Relaxed structures from a DFT study of interstitial Ga near the interface of amorphous SiO2 on amorphous InGaZnO4 (model 2)

They can include metastable forms and reference structures, such as a clean host or a free molecule. Learned potentials proposed many of the starting structures, and made any amorphous part.

A periodic cell (Ga41In40O300Si70Zn40, charge +1), relaxed in HSE06:
491
Lattice="11 11 0 -11 11 0 0 0 26.7144" pbc="T T T"
In -2.685 5.706 0.019
O 3.546 8.935 0.148
O -7.441 9.116 0.125
In -0.034 9.101 0.094
O 6.983 12.367 0.133
In 0.024 20.032 0.054
Zn -1.755 12.221 0.23
Zn 9.036 12.159 0.205
O -3.754 12.277 0.21
O -3.656 3.844 0.481
Zn -0.338 3.57 0.585
Zn -0.333 14.612 0.56
O -4.286 6.875 0.744
O -4.256 17.724 0.676
Zn 5.902 11.014 0.846
O 6.734 9.29 0.907
O -4.713 14.672 0.908
Ga -6.484 15.264 0.87
O -4.14 9.43 0.989
O 9.753 10.551 0.968
Zn -5.016 11.134 0.98
Zn 2.628 7.484 1.149
Ga 2.57 10.534 1.131
Ga -8.415 10.557 1.073
O -1.167 10.594 1.064
Zn 2.701 18.597 1.203
O -1.2 18.842 1.319
O -1.184 7.904 1.42
Zn 2.23 2.568 1.65
O 4.118 5.994 1.597
Zn 2.332 13.62 1.691
O 3.984 17.292 1.712
O -1.445 2.417 1.788
O 1.48 9.194 1.812
O 4.274 11 1.751
O -6.71 11.087 1.769
O 1.482 20.217 1.779
O 1.005 4.077 2.019
O -1.918 5.335 2.028
O -1.341 13.475 1.958
O 1.002 15.159 2.005
O -2.029 16.281 2.011
In 8.521 9.229 2.22
O -9.326 11.863 2.172
O 1.69 11.887 2.185
Zn -0.228 6.561 2.344
In -2.455 9.259 2.329
Zn -0.268 17.527 2.316
Zn -0.445 0.718 2.445
Zn -0.369 11.74 2.502
O -7.226 14.457 2.471
In -3.104 3.435 2.574
In -5.261 6.683 2.607
In 5.829 6.713 2.593
In -3.092 14.405 2.64
O 1.651 6.823 2.812
O 3.524 14.372 2.942
O 1.516 17.874 2.901
In 2.838 16.28 3.179
In 2.895 5.231 3.361
O 7.522 7.657 3.438
O -4.378 12.998 3.412
O 6.615 13.037 3.383
O -3.504 7.642 3.478
Ga -6.431 10.305 3.454
Ga 4.598 10.302 3.451
O 8.938 10.808 3.511
O -4.237 5.084 3.617
Ga 1.687 8.607 3.606
O -2.065 10.835 3.591
O -4.241 16.089 3.648
Ga 1.645 19.611 3.607
O -7.466 8.815 3.722
O 3.579 8.79 3.688
In 0.023 14.575 3.723
In 0.008 3.587 3.76
Ga -2.483 5.991 3.766
O -4.647 10.203 3.801
O 6.388 10.2 3.753
Ga -2.484 16.963 3.797
Zn -6.203 13.399 3.883
Zn 4.811 13.441 3.992
O 0.156 1.633 4.222
O 4.486 6.37 4.321
Zn -9.104 11.793 4.29
Zn 1.956 11.848 4.279
O 0.201 12.65 4.303
O -1.875 4.071 4.367
O -0.851 6.661 4.35
Ga 7.37 11.683 4.41
O -1.867 15.077 4.4
O 4.444 17.292 4.414
O -0.892 17.672 4.359
O 3.898 11.648 4.491
O -7.132 11.691 4.468
Ga -3.639 11.661 4.474
O 0.957 10.013 4.607
O 0.914 21.008 4.606
O 1.563 4.588 4.976
Zn -4.127 8.68 5.136
Zn 6.916 8.71 5.111
Zn 10.064 11.064 5.149
O 1.523 15.639 5.053
Zn -0.898 11.138 5.174
O -6.638 14.81 5.208
Ga -5.28 16.169 5.3
Ga 5.737 16.159 5.311
Ga 3.741 7.78 5.441
Ga -7.289 7.738 5.456
O 1.808 7.757 5.466
O 1.783 18.786 5.524
O 8.632 12.347 5.63
O 4.56 14.684 5.568
O -2.378 12.36 5.683
O -5.98 9.03 5.98
O 5.064 9.037 5.964
Ga 2.736 3.604 6.12
In 0.222 6.391 6.121
O -4.376 6.73 6.137
O 6.647 6.724 6.102
O -2.694 9.569 6.115
O 8.354 9.569 6.089
Ga 2.763 14.646 6.115
In 0.268 17.307 6.077
O -4.833 11.974 6.284
O 6.184 11.969 6.251
O -8.645 12.8 6.272
O 2.39 12.822 6.296
In -1.982 3.248 6.382
O -3.953 4.228 6.387
Ga 1.11 9.505 6.443
In -1.975 14.261 6.405
O -4.07 15.2 6.42
In -6.696 11.081 6.516
In 4.316 11.099 6.518
Ga 1.091 20.474 6.457
O 0.023 10.987 6.927
O 0.001 21.978 6.907
O 3.982 6.674 6.97
O 3.938 17.712 7.036
O -1.456 5.32 7.065
O -1.49 16.303 7.067
O 2.728 9.846 7.23
O -0.103 3.049 7.33
Ga -3.275 5.792 7.311
O -8.308 9.897 7.254
Zn -3.12 11.373 7.307
Zn 7.867 11.391 7.285
Zn 6.166 13.699 7.267
Ga -3.297 16.779 7.316
Ga 0.872 1.496 7.404
O -0.115 8.325 7.404
Ga 0.899 12.52 7.406
Zn -4.763 13.636 7.391
O -0.123 14.036 7.393
O -0.131 19.33 7.438
Zn -5.46 7.747 7.503
Zn 5.57 7.752 7.478
Ga -1.947 8.832 7.582
Ga -1.95 19.827 7.583
O 2.913 4.13 7.841
O 2.812 15.141 7.875
O 1.07 6.071 8.117
O 8.061 13.285 8.12
O -2.912 13.286 8.155
O 1.035 17.098 8.152
Ga 2.982 5.976 8.331
O -2.776 7.384 8.327
O -2.813 18.387 8.328
Ga 2.943 16.971 8.361
Zn -0.088 4.533 8.601
O -6.605 11.625 8.596
O 4.405 11.612 8.589
Zn -0.057 15.53 8.635
O -2.618 10.11 8.791
O 8.364 10.112 8.777
Zn -7.672 13.518 8.88
Zn 3.323 13.537 8.868
O 5.402 14.072 8.995
O -3.834 5.267 9.051
O 5.41 8.722 9.055
O -5.579 8.757 9.059
O -9.366 12.497 9.074
O 1.65 12.475 9.086
O -5.589 14.05 9.063
O -3.828 16.249 9.063
Ga 0.657 7.816 9.216
In -7.464 9.704 9.167
In 3.545 9.704 9.164
Ga 0.635 18.83 9.221
O 2.557 7.725 9.497
O 2.542 18.746 9.54
Ga -2.411 2.688 9.815
O 4.162 5.763 9.796
Ga -2.313 6.187 9.809
Ga -2.387 13.704 9.849
O 4.146 16.767 9.807
Ga -2.319 17.193 9.817
Ga -5.354 15.655 9.938
Ga 5.634 15.661 9.907
O 0.491 9.565 10.027
Zn -1.176 10.572 10.038
Zn 9.804 10.572 10.041
O 0.484 20.584 10.042
O -1.525 4.386 10.114
O -1.515 15.401 10.14
O -1.044 1.509 10.16
O -0.685 7.064 10.202
O -1.037 12.505 10.2
O -0.713 18.099 10.217
In -3.987 8.97 10.318
In 7.014 8.966 10.298
In 5.274 12.359 10.401
Ga 0.678 1.997 10.536
In -5.766 12.329 10.452
Ga 0.695 12.986 10.544
O 3.703 13.657 10.845
O 1.032 3.797 10.888
O -7.333 13.634 10.86
O 1.034 14.79 10.898
O 3.455 10.55 11.046
Ga 3.682 7.059 11.135
O -7.523 10.562 11.056
O 7.346 13.143 11.102
O -3.639 13.165 11.122
Ga 3.673 18.069 11.143
O -3.14 7.141 11.167
O -3.154 18.135 11.182
O -4.906 10.645 11.313
O 6.065 10.64 11.276
O -2.29 9.74 11.529
O 8.685 9.739 11.525
Ga 2.722 3.895 11.699
In -9.45 10.11 11.741
In 1.544 10.096 11.738
Ga 2.735 14.896 11.691
O 5.931 15.754 11.727
O -5.077 15.756 11.76
Zn -0.436 4.664 11.917
O -5.726 7.865 11.871
O 5.267 7.862 11.885
Zn -0.431 15.668 11.938
O 0.904 1.099 12.11
O 0.927 12.091 12.121
In -1.366 7.947 12.242
O 2.666 8.238 12.24
O 2.995 5.662 12.252
O 2.986 16.668 12.254
In -1.376 18.956 12.251
O 2.683 19.258 12.277
In -3.367 11.419 12.435
In 7.563 11.379 12.466
In 4.356 9.632 12.747
Zn -4.088 14.392 12.699
Zn 6.918 14.392 12.669
O -0.247 6.31 12.817
In -4.333 6.42 12.762
In -6.637 9.628 12.762
O -0.246 17.322 12.823
In -4.334 17.428 12.79
Zn 1.443 7.034 13.175
Zn 1.441 18.047 13.189
O 0.286 9.051 13.288
O 0.279 20.063 13.286
O 2.601 3.414 13.469
O -4.814 12.815 13.492
O 6.163 12.851 13.493
O 2.598 14.409 13.459
O -0.661 3.442 13.614
O -2.921 4.716 13.551
O -0.675 14.46 13.642
O -2.941 15.72 13.594
O -2.864 7.577 13.812
O 2.436 10.435 13.792
O -8.596 10.489 13.79
O -2.859 18.585 13.847
In 0.958 2.096 13.903
O 8.892 11.596 13.907
O -2.029 11.715 13.86
In 0.941 13.112 13.902
O 5.59 10.49 14.139
O -5.447 10.464 14.185
In 3.455 5.081 14.291
In 3.453 16.073 14.286
O -5.732 6.205 14.403
O 5.259 6.222 14.428
Si 1.119 9.834 14.477
Si 1.103 20.851 14.476
Si -1.824 4.074 14.585
Si -1.841 15.076 14.624
Si -5.394 11.971 14.758
Si 5.597 11.989 14.752
O -10.871 11.051 15.007
O 0.157 11.053 14.986
O 2.152 6.5 15.08
Si -1.483 10.969 15.146
O 2.162 17.498 15.083
Si 9.493 10.912 15.199
O 4.142 12.509 15.248
O -6.83 12.552 15.24
Si -2.849 8.097 15.342
O -2.045 9.48 15.315
O -2.671 2.984 15.434
O 9.023 9.397 15.445
Si -2.868 19.064 15.393
O -2.7 14.004 15.489
O -6.981 8.223 15.598
O 3.994 8.235 15.62
O 1.648 2.444 15.745
Si -5.712 7.221 15.699
Si 5.272 7.246 15.719
O 1.637 13.435 15.746
O 1.423 19.904 15.734
O -1.143 4.997 15.754
O -4.41 8.129 15.796
O 6.557 8.184 15.785
O 1.402 8.897 15.753
O -1.147 15.982 15.799
O -4.4 12.1 16.043
O 6.58 12.142 16.043
Si 2.514 18.769 16.045
Si 2.494 7.76 16.059
O 3.866 3.991 16.183
Si -7.828 13.41 16.151
Si 3.158 13.389 16.157
O 3.87 14.962 16.161
O -2.138 7.221 16.473
O 9.148 11.733 16.536
O -1.814 11.753 16.508
Si -3.028 12.812 16.522
Si 7.971 12.833 16.501
O -2.307 18.103 16.541
O -5.927 6.206 16.94
O 5.069 6.236 16.968
Si -1.612 5.83 17.067
Si -1.617 16.782 17.131
Si 4.681 4.742 17.434
Si 4.629 15.737 17.43
O 2.529 7.506 17.637
O 2.546 18.54 17.624
O -7.814 12.935 17.68
O 3.171 12.94 17.696
O -5.013 14.912 17.777
O -2.784 5.063 17.87
O 5.893 14.897 17.888
O 7.944 13.423 18.002
O -3.073 13.331 18.051
O -2.649 15.947 18.055
O -0.443 17.243 18.143
O -0.477 6.189 18.162
O 0.755 0.797 18.41
O 0.767 11.773 18.448
Si -3.612 3.841 18.509
Si -3.604 14.757 18.564
O 3.59 15.851 18.63
O 3.737 4.778 18.714
Si -8.973 12.778 18.787
Si 2.041 12.752 18.827
O 1.414 3.207 19.226
Si 2.578 7.896 19.207
Si 2.585 18.936 19.19
O -1.14 9.805 19.295
O 1.419 14.162 19.304
O -1.137 20.801 19.253
O 3.002 9.425 19.487
O -8.012 9.473 19.451
Si -0.124 11.053 19.605
Si 10.853 11.072 19.558
Si -0.168 6.559 19.715
Si -0.141 17.576 19.706
O 1.132 7.507 19.787
O 1.15 18.532 19.784
O 3.663 7.019 20
O 2.912 12.045 20.001
O -8.119 12.092 19.985
O 3.672 18.064 19.986
O -3.607 3.917 20.117
Si 3.772 16.47 20.124
Si 3.809 5.436 20.197
O -3.78 14.759 20.165
O -1.077 1.162 20.334
O -1.316 7.453 20.448
O -1.019 12.147 20.416
O -1.29 18.463 20.442
O 0.089 5.146 20.484
Si -8.453 10.61 20.526
O 0.106 16.156 20.466
Si 1.235 4.005 20.622
Si -1.71 9.015 20.635
O -10.049 10.516 20.622
Si 2.573 10.569 20.56
Si -1.703 20.02 20.602
O 0.977 10.477 20.655
Si 1.248 15.018 20.664
O 5.224 16.197 20.681
O 5.211 5.223 20.905
O 2.612 4.76 21.028
O -3.299 9.103 21.001
O 7.707 9.072 20.959
O 2.627 15.794 21.023
Si 6.489 15.483 21.338
Si -4.503 15.442 21.449
O 0.959 2.867 21.732
O 9.81 10.025 21.83
Si 9.379 11.634 21.772
O 0.981 13.938 21.832
O -1.159 9.98 21.877
Si -1.543 11.6 21.856
O 7.761 11.568 21.872
O 3.19 10.43 22.024
O -7.826 10.453 21.978
O -3.16 11.584 21.973
O -3.52 16.492 22.143
O -3.747 5.59 22.202
Si 7.253 10.04 22.208
O 5.943 14.267 22.241
O 5.664 9.897 22.294
O -5.331 10.047 22.319
Si -3.737 10.072 22.258
O -5.027 14.351 22.52
O -1.001 1.582 22.919
Si 4.428 10.621 23.02
Si -6.626 10.7 23.004
O -0.89 12.514 23.009
Si 0.418 2.335 23.142
Si 0.498 13.325 23.233
O 4.858 12.14 23.321
O -6.322 12.245 23.334
O -2.188 18.475 23.325
O -1.562 4.917 23.39
O -2.178 7.395 23.414
O -1.287 16.113 23.421
Si -2.848 5.911 23.499
Si -2.688 16.935 23.452
Si 5.356 13.639 23.582
O -3.18 9.712 23.744
O 7.833 9.779 23.713
Si -5.821 13.705 23.746
O -9.668 12.294 24
O 0.461 3.607 24.131
O 0.62 6.246 24.138
O 1.474 12.31 24.054
O 4.043 14.421 24.171
O -7.146 14.536 24.225
O 1.118 17.042 24.177
O 0.466 14.534 24.284
Si -0.345 4.96 24.419
Si -2.126 8.671 24.411
O -7.045 10.001 24.386
O 4.036 9.961 24.438
Si -2.144 19.704 24.376
Si -0.103 16.017 24.484
O 3.037 7.493 24.646
O 6.515 13.737 24.723
O -3.475 16.668 24.812
O 3.348 18.42 24.76
O -3.587 5.672 24.885
O -0.714 9.238 24.867
O -0.719 20.205 24.863
O -4.894 13.684 25.071
Si 1.789 6.607 25.19
Si 3.985 8.631 25.341
Si 2.18 17.448 25.326
O 5.519 8.104 25.442
Si -6.923 8.737 25.366
O -5.343 8.424 25.496
Si 1.161 1.325 25.618
Si 3.196 3.793 25.676
O 2.327 5.141 25.674
Si 1.356 12.34 25.68
Si 3.571 14.606 25.701
O -2.785 8.151 25.838
O 8.138 8.162 25.756
O 2.879 16.048 25.887
O -0.824 4.947 25.993
O -0.547 16.182 26.048
O -0.261 1.892 26.139
O 2.29 2.476 26.206
O -9.453 10.903 26.258
O 1.684 10.871 26.252
O -0.028 12.892 26.291
O 2.503 13.45 26.259
Si 6.418 13.837 26.337
O -2.545 14.441 26.326
Si -4.001 13.803 26.396
O 1.196 7.319 26.504
Si 6.72 8.09 26.501
O 1.404 18.244 26.498
Si -4.207 8.244 26.593
O 4.857 14.235 26.649
In -2.547 16.615 26.647
